Computed values

Formula; Space group; Case; Theory; Remark; Computed band gap [eV]
titanium niobium carbide TiNb4C4; I4/m; -1% uniaxial strain along [110]; HSE03; -; 0.00
C4Br2F6Te; C2/c; on the lattice of C4Cl2F6Te; HSE06+D3(BJ); -; 3.58
Al2Ga2Sb3As; P3m1; -; LDA; -; 0.00
intermetallic PdAg2CuIn2; P3m1; -; optB86b-vdW; -; 0.00
titanium molybdenum sulfide TiMo2S8; C2/m; -; HSE06; -; 0.00
K2ZrI4Br2; I4/m; -; HSE06; -; 3.02
La4HF3Cl8; Imm2; at 0.5 GPa; r2SCAN+rVV10; -; 4.40
Cu2ZnTiS2Se2; P1; -; HLE16; -; 0.86
BaBiPO6; P312; -; PBEsol; -; 1.43
β-acetonitrile (C2H3N); -; +1.5% uniaxial strain along [010]; r2SCAN+D3(BJ); -; 6.79
Tl3SeO3F3; R3m; -; HSE06; -; 3.42
Al5N2P2As; I-4m2; -; HSE06; doubtful; 0.35
NOF; P212121; -; HSE06+D3(BJ); doubtful: it relaxed to a cell whose proportions differ from the given one's by over 8%; 5.31
cadmium aluminum telluride CdAl2Te4; P-42m; -; WC; -; 1.35
zirconium tin platinum selenide ZrSnPt3Se10; P3m1; +1.6% biaxial strain in the (0001) plane; HSE06+D3(BJ); -; 0.00
gold indium antimonide Au2In2Sb; P3m1; -; BEEF-vdW; -; 0.00
calcium ruthenium lead oxide CaRuPb2O6; R-3; +4.5% uniaxial strain along [1-100]; HSE06; -; 0.00
corundum-type Mg4Ta2O9; P-3c1; P-3c1 order with 50% unlike pairs; r²SCAN; -; 4.80
intermetallic MgIrCuZn; Pmmm; -; r²SCAN; -; 0.00
FePdNi; Amm2; -; AM05; -; 0.00
Mg3ZnPb2S4Se2; P1; -; mBJ; -; 2.56
lanthanum molybdenum oxide LaMoO4; I41/amd; on the lattice of GdMoO4; PBEsol; -; 0.00
Cs2Hg2Br2I3Cl; Pm; -0.8% uniaxial strain along [001]; LDA; -; 2.24
C8H21NO4Te; P-1; -; HISS+SOC; -; 5.64
Rb2UBr6; Fm-3m; -; PBEsol+SOC; doubtful; 0.00
intermetallic SrY3Mg4; P4/mmm; -; PBEsol+U; -; 0.00
GePb8C3; P3m1; -; LAK; -; 0.00
BaTa2Se2S4; Cm; at 2 GPa; GW (G0W0 from PBEsol); -; 1.84
titanium platinum oxide TiPtO4; C2/m; -; SCAN+rVV10; -; 1.48
C6Al2Cl10N2S4; P-1; -1% uniaxial strain along [001]; LDA; -; 0.83
InAl4PSb4; I-4; at 1 GPa; HSE06; -; 1.78
Zn7HgSe7Te; P3m1; -1% uniaxial strain along [0001]; PBE0; -; 1.85